Task: estimate the r²SCAN+rVV10 result for hexagonal lanthanum bromide in P63/m, No. 176.
Answer: D_calc 5.08 g/cm3 and cohesive energy per atom 4.47 eV atom⁻¹
When it is measured, the density is 5.1 g/cm³ (hexagonal, 298 K) and the cohesive energy is 4.32 eV per atom (heats of formation).